crystal & symmetry & case & theory & remark & energy of formation [eV] \\
\hline
SrPd6In6 & C2/m & neutral V_In (site 1 of 3), 26-atom supercell, elemental reference states & PBEsol & - & 0.56 \\
RbScTe2 & P63/mmc & neutral V_Rb, 32-atom supercell, elemental reference states & TM & doubtful: it includes the strain energy of another functional's geometry & 2.36 \\
TiWCo8Al2 & P3m1 & neutral V_Co (site 4 of 4), 36-atom supercell, elemental reference states & SevenNet-l3i5 (machine-learned potential) & - & 0.74 \\
Mg4CdZnO6 & C2/m & neutral Cd-on-Zn antisite, 48-atom cell, from the pure elements & BLYP & doubtful: it includes the strain energy of another functional's geometry & 1.29 \\